Computed values

At the DFT-r2SCAN level, regular Hf-O bond near the a-HfO2/a-In3GaZn2O8 interface (1.7 Å into the amorphous HfO2 from interface 1, total charge 0, reaction: among the atoms of Hf-O + H2, a step that breaks Zn-O and H-H and forms In-H, Zn-O and O-H) (remark: one path at one site in one model; not checked against measurements) shows an EFS − EIS of -0.11 eV.